{"compound": "amorphous InGaZnO4 with a low mass density of 5.53 g cm⁻³", "system": "In atom (bonded to 5 O; to 6 O without the defect; 2.41 Å from the defect) at an O vacancy (charge 0; the missing O was bonded to 3 In and 1 Ga; nearest metals In at 1.7 Å, Ga at 1.8 Å, In at 2.4 Å, In at 2.6 Å and Zn at 3.3 Å)", "method": "r²SCAN", "remark": "not checked against measurements; a learned potential made the glass; with the core hole its sign may differ", "initial-state ΔBE(In 1s) vs. the In mean in the defect-free film [eV]": 0.00, "In 1s binding energy shift in the initial-state approximation, relative to the same atom without the defect [eV]": 0.03}
{"compound": "silanol-terminated SiO2 (α-cristobalite, (101) face) with 4.9 single ≡Si–OH sites per nm²", "system": "C atom (in a molecule with no bond to the surface; bonded to H and 2 O) of intact adsorbed HCOOH, adsorption density 0.61 nm⁻²", "method": "PBEsol ΔSCF on r²SCAN+rVV10 geometries", "remark": "not checked against measurements; less sure, as electrons probably drifted into a level that the hole pulls down", "C 1s core-level binding energy shift ΔEB referenced to C coordinated by H and 2 O in the free HCOOH molecule [eV]": -0.26}
{"compound": "B4 ZnO", "system": "arsenic dopant on an oxygen site, charge +1, spin 1, about C1 symmetry, nucleus: Zn with 3 O at 1.93 to 1.94 Å and 1 As at 2.47 Å, 2.47 Å from the atom with the most spin", "method": "HSE06", "⁶⁷Zn quadrupolar coupling constant CQ [MHz]": 40.4, "η": 0.16, "Voronoi atomic spin population ρ [electrons]": 0.088, "Ns↑ − Ns↓ in the atom's PAW sphere [electrons]": -0.004, "p contribution to the site's PAW-sphere spin magnetisation [electrons]": 0.020, "d-projected spin magnetization within the atom's PAW sphere [electrons]": 0.034}
{"compound": "Si(100)-(2×1) with one NH2 and one H coadsorbed on each dimer in a non-alternating arrangement along the row", "system": "Mo atom (in ClMoO2; bonded to 2 O and Cl, and to N of the surface) of the adsorbed product of the step N-H* + MoO2Cl2 → N-MoO2Cl* + HCl, adsorption density 0.85 nm⁻²", "method": "r²SCAN+rVV10", "remark": "the product may have lower forms", "shortest Mo–O bond [Å]": 1.69, "longest Mo–O bond length [Å]": 1.70, "r(Mo-Cl) [Å]": 2.28, "molybdenum–nitrogen bond distance to the surface [Å]": 1.91, "perpendicular height above the outermost heavy atom of the adsorbate-free substrate [Å]": 1.0}